DFT results

Compound, Space group, System, Method, Remark, Result
bare (110) face of NiAl, -, "B atom (in B2H5; bonded to 3 H and B, and to 2 Ni and Al of the surface) of reacted B2H6 (split into B2H5 (on Al and Ni) and H (on Ni)), surface coverage 1.08 nm⁻²", RPBE ΔSCF on r2SCAN+rVV10 geometries, not checked against measurements; other products may be lower, "E_B(B 1s) + Φ(adsorbate-free surface) − E_B(B 1s, B bonded to 4 H and B in B2H6 gas) -2.97 eV"
Si, -, "O_i–B_Si complex, charge -1, atom: B with 4 Si at 2.03 to 2.09 Å, part of the defect", HSE06 ΔSCF on r2SCAN geometries, "such values missed their lab check, which had only other elements; one k-point can split like atoms by about 0.3 eV", B 1s core-level binding energy shift relative to substitutional B on the Si site in charge state -1 -0.28 eV
OH-terminated m-ZrO2(-111) (4.5 bridging OH nm⁻²), -, "B atom (in B2H6; bonded to 3 H, and to O of the surface) of reacted B2H6 (rearranged), surface coverage 0.75 nm⁻²", HSE06 ΔSCF on r2SCAN+rVV10 geometries, not checked against measurements; other products may be lower, chemical shift ΔE_b of the boron 1s binding energy relative to boron bonded to 4 hydrogen atoms and to boron in B2H6 vapour -1.55 eV
α-quartz SiO2, "P3_221, #154", "Sn_Si–B_Si complex, charge -1, atom: B with 4 O at 1.46 to 1.48 Å, part of the defect", r2SCAN ΔSCF, "such values missed their lab check, which had only other elements", B 1s core-level binding energy shift relative to substitutional B on the Si site in charge state -1 -0.20 eV; initial-state contribution to the B 1s core-level shift relative to substitutional B on the Si site in charge state -1 -0.04 eV; final-state component of the B 1s CLS (vs. B_Si with q = -1) -0.16 eV